Simulation summary

Crystal & Symmetry & Method & Result \\
\hline
C$_{14}$H$_{14}$N$_{2}$O$_{5}$ & P$\bar{1}$ & r2SCAN+rVV10 & mean Bader basin volume (C) 9.2 Å³; mean Bader basin volume (H) 5.3 Å³; mean Bader basin volume (O) 16.0 Å³; mean Bader basin volume (N) 14.8 Å³ \\
ScMgRh & Pnma & r2SCAN & interband ε2 (3 eV) 13; interband ε2 (5 eV) 6.4 \\
ZnMg$_{2}$Sc$_{2}$ & I4/mmm & r2SCAN & elastic constant (C11) 86.0 GPa; elastic constant (C12) 39.7 GPa; elastic constant (C13) 48.6 GPa; elastic constant (C33) 60.4 GPa; elastic constant (C44) 61.1 GPa; elastic constant (C66) 49.7 GPa \\
CrBeKO$_{3}$ & P2$_{1}$/m & r2SCAN+U shifted to the HSE06 gap & refractive index at 589 nm (at 25° from c) 1.72; refractive index at 589 nm (at 47° from a) 1.85; refractive index at 589 nm (along b) 1.86 \\
MnO7P2Ra & P-1, No. 2 & r2SCAN+U & nearest neighbours (P–O) 1.49 Å; nearest neighbours (Mn–O) 2.08 Å; nearest neighbours (Ra–O) 2.80 Å \\
Li2MoO4 & R-3 & r2SCAN & distance to the next valence band 0.00 eV \\
Sc$_{6}$C$_{2}$O$_{3}$N & C2/m & r2SCAN & elastic constant (C46) -9.6 GPa \\
AgGeCl$_{3}$ & R3c & r2SCAN+rVV10 & electron density of states mass 4.1 m_e; effective density of conduction states at 300 K 2.1e+20 per cm³; distance to the next conduction band 0.06 eV; hole mass 1.4 m_e; hole density of states mass 1.3 m_e; effective density of valence states at 300 K 3.9e+19 per cm³ \\